DFT results

PET-OMat-S+D3(BJ) (machine-learned potential) run on silicon monophosphide in P-3m1, +1% (0001) biaxial strain finished: ΔE vs. the undeformed cell = 2.192 meV/atom, direction-averaged in-plane stress σip (positive for tension) = 1.826 GPa
DFT (PBEsol) run on BaCa4Te5 in C2/m, -1.5% biaxial strain in the (001) plane finished: ΔE vs. the undeformed cell = 3.660 meV/atom, direction-averaged in-plane stress σip (positive for tension) = -1.201 GPa
r²SCAN+D3(BJ)-ATM run on Ag2GeHgSe2Te2 in Fmm2, uniaxially strained by -1.5% along [100] finished: ΔE vs. the undeformed cell = 0.691 meV/atom, uniaxial stress (tension positive) = -0.508 GPa
PET-OMat-S (machine-learned potential) run on GaAl2As2Sb in I-4m2, +0.75% uniaxial strain along [100] finished: ΔE vs. the undeformed cell = 0.412 meV/atom, uniaxial stress (tension positive) = 0.665 GPa
DFT (LDA) run on Al2Ru in Fddd, uniaxially strained by +0.75% along [010] finished: ΔE vs. the undeformed cell = 0.729 meV/atom, uniaxial stress (tension positive) = 2.309 GPa
DFT (r2SCAN) run on Ga2AlP2As in Imm2, +1% biaxial strain in the (010) plane finished: ΔE vs. the undeformed cell = 2.278 meV/atom, direction-averaged in-plane stress σip (positive for tension) = 1.794 GPa
DFT (r2SCAN) run on O6PbSnTi2 in Amm2, +1.2% (001) biaxial strain finished: ΔE vs. the undeformed cell = 2.000 meV/atom, direction-averaged in-plane stress σip (positive for tension) = 1.971 GPa
CHGNet 0.3.0 (machine-learned potential) run on yttrium vanadate in I41/amd, -3% (001) biaxial strain finished: ΔE vs. the undeformed cell = 16.01 meV/atom, direction-averaged in-plane stress σip (positive for tension) = -6.434 GPa
DFT (r2SCAN) run on GaLaSe2 in P21, +2% (001) biaxial strain finished: ΔE vs. the undeformed cell = 7.371 meV/atom, direction-averaged in-plane stress σip (positive for tension) = 2.266 GPa
N12 run on InKO2 in P63/mmc, ε_biax = +2% in the (11-20) plane, all other strains zero finished: ΔE vs. the undeformed cell = 6.899 meV/atom, direction-averaged in-plane stress σip (positive for tension) = 3.954 GPa
DFT (r2SCAN) run on InScSe3Zn in Cmcm, -1% (010) biaxial strain finished: ΔE vs. the undeformed cell = 1.390 meV/atom, direction-averaged in-plane stress σip (positive for tension) = -0.903 GPa
DFT (r2SCAN) run on spinel CdAl2O4 in Fd-3m, +3% shear strain between [110] and [001] finished: ΔE vs. the undeformed cell = 3.116 meV/atom, shear stress = 3.176 GPa